DFT results

We ran r2SCAN+rVV10 on a C atom (bonded to O and 2 C, and to Cu of the surface; C-O 1.44 Å, C-C 1.47 to 1.51 Å, C-surface Cu 2.00 Å) of intact adsorbed hexafluoroacetylacetone (enol) on bare Cu(100) (coverage 0.99 per nm²) and found that its height h above the top non-H atom of the adsorbate-free slab is 1.9 angstrom.
We ran r2SCAN+rVV10 on a Hf atom (bonded to 4 I, and to 3 Si and 4 Ni of the surface) of intact adsorbed HfI4 on clean NiSi(010) slab (Miller indices referred to the Pnma cell with b shortest) (coverage = 0.89/nm2) (remark: the thin slab distorts; the surface is metastable, as it has a lower form; partly dissociated, with a bond stretched by over 18%; at best metastable, as a reacted form is lower) and found that its height h above the top non-H atom of the adsorbate-free slab is 1.4 angstrom.
When a Cl atom (bonded to Ta; Cl-Ta 2.31 Å; one of 2 alike) of intact adsorbed TaCl5 on ZrO<sub>2</sub>(-111) (monoclinic, clean surface) (coverage = 0.75/nm2) is calculated with r2SCAN+rVV10, the height h above the top non-H atom of the adsorbate-free slab is 2.3 angstrom.